Simulation summary

We ran LDA on r2SCAN+rVV10 geometries on a free-standing (001) slab of polar orthorhombic (Pca21) Hf0.5Zr0.5O2 with 6 cation layers (polar axis c, Hf and Zr in alternate planes, 1×2 cell, with 2 × (OH⁻ added on the positive face and H⁺ added on the negative face), doped with 1 La for Hf and 1 F for O per 53 Å² cell, dopants in the outermost cation layer at the polarization's positive face) (remark: the same calculation in r2SCAN+rVV10 missed its lab check; includes a lasting rearrangement of the host with the dopants in the middle; includes a rearrangement of a face with the dopants in the middle) and found that its segregation energy relative to the film center (negative if favorable) is -1.258 eV per La.